Simulation summary

crystal	symmetry	system	method	remark	result	measured
ScPt5Zn4	P4/mmm	(110) surface, 8.2 Å film	HSEsol	doubtful	near-Fermi-level density of states (DOS, window half-width ≈ 0.2 eV) 0.372 states/eV per atom	-
As₃Y₂Zr	I4/mmm	(110)-oriented surface, 11.2 Å thick layer	r²SCAN+SOC	-	near-Fermi-level density of states (DOS, window half-width ≈ 0.2 eV) 0.278 states/eV per atom	-
Al₅RhRu₄	P4/mmm	(101)-oriented surface, 8.7 Å thick layer	r²SCAN+SOC	-	near-Fermi-level density of states (DOS, window half-width ≈ 0.2 eV) 0.651 states/eV per atom	-
TiPt3Si6	P3m1	(11-20) surface, 3.8 Å film	r2SCAN	doubtful: the average over energy may be far from the value at the Fermi level itself, and can even change the other way	near-Fermi-level density of states (DOS, window half-width ≈ 0.2 eV) 0.413 states/eV per atom	-
AgLa₂Si₃	P6̄m2	(112̄0)-oriented surface, 8.4 Å thick layer	r²SCAN+SOC	doubtful	near-Fermi-level density of states (DOS, window half-width ≈ 0.2 eV) 0.610 states/eV per atom	-
Ir₂Si₂Tb	P4/nmm	-	r²SCAN+SOC	-	near-Fermi-level density of states (DOS, window half-width ≈ 0.2 eV) 0.472 states/eV per atom; largest local spin magnetic moment μ_spin 5.837 μB; magnitude of the largest atomic orbital magnetic moment 0.418 μB	Ir2Si2Tb (I, I4/mmm): ordered moment 8.1 μB (for Tb)
Mo₆Ta₂W	-	slab cut parallel to the (100) plane, ~12 Å thick, indexed on the ordered crystal's axes	r2SCAN	-	near-Fermi-level density of states (DOS, window half-width ≈ 0.2 eV) 0.623 states/eV per atom	-
Au₄CaIn₂Mg	R3̄m	(112̄0)-oriented surface, 9.5 Å thick layer	PBEsol	-	near-Fermi-level density of states (DOS, window half-width ≈ 0.2 eV) 0.335 states/eV per atom	-